{"compound": "cubic iron orthogermanate", "space_group": "Fd-3m", "system": "start: HSE06", "method": "spin-polarised G₀W₀@HSE06", "margin from the conduction edge up to the lowest empty d level by G0W0 from HSE06 [eV]": 1.33}
{"compound": "trigonal CaMn2F6", "space_group": "P-3m1", "system": "start: HSE06", "method": "spin-polarised G₀W₀@HSE06", "margin from the conduction edge up to the lowest empty d level by G0W0 from HSE06 [eV]": 2.39}
{"compound": "tetragonal CsTiO2", "space_group": "I-42d", "system": "start: HSE06", "method": "spin-polarised G₀W₀@HSE06", "margin from the conduction edge up to the lowest empty d level by G0W0 from HSE06 [eV]": 0.00}
{"compound": "monoclinic ZnVO3", "space_group": "C2/c", "method": "spin-polarised G₀W₀@HSE06", "margin from the conduction edge up to the lowest empty d level by G0W0 from HSE06 [eV]": 0.00}
{"compound": "orthorhombic CrSeI", "space_group": "Pmmn", "system": "start: HSE06", "method": "spin-polarised G₀W₀@HSE06", "margin from the conduction edge up to the lowest empty d level by G0W0 from HSE06 [eV]": 0.00}
{"compound": "tetragonal Cu3SiO4", "space_group": "I-42m", "method": "spin-polarised G₀W₀@HSE06", "margin from the conduction edge up to the lowest empty d level by G0W0 from HSE06 [eV]": 0.00}
{"compound": "V3MoO6", "space_group": "R3", "method": "spin-polarised G₀W₀@HSE06", "margin from the conduction edge up to the lowest empty d level by G0W0 from HSE06 [eV]": 0.00}
{"compound": "rhombohedral Fe6GeO8", "space_group": "R-3", "system": "start: HSE06", "method": "spin-polarised G₀W₀@HSE06", "margin from the conduction edge up to the lowest empty d level by G0W0 from HSE06 [eV]": 1.04}
{"compound": "MnF3", "space_group": "I41/a", "system": "start: HSE06", "method": "spin-polarised G₀W₀@HSE06", "margin from the conduction edge up to the lowest empty d level by G0W0 from HSE06 [eV]": 0.00}
{"compound": "orthorhombic manganese tellurite", "space_group": "Pnma", "system": "start: HSE06", "method": "spin-polarised G₀W₀@HSE06", "margin from the conduction edge up to the lowest empty d level by G0W0 from HSE06 [eV]": 1.86}
{"compound": "rhombohedral BaNi4O8", "space_group": "R-3m", "method": "spin-polarised G₀W₀@HSE06", "margin from the conduction edge up to the lowest empty d level by G0W0 from HSE06 [eV]": 0.00}